Calculated properties

According to HSE, a complex of a boron substitutional on silicon and a fluorine substitutional on oxygen in alpha-quartz silicon(IV) oxide (charge -1, spin 1/2, about C1 symmetry, nucleus: O with 2 Si at 1.59 to 1.65 Å, 1.65 Å from the atom with the most spin) (remark: this charge is never the stable one) has a net p spin on the atom (in its PAW sphere) of 0.052 electrons.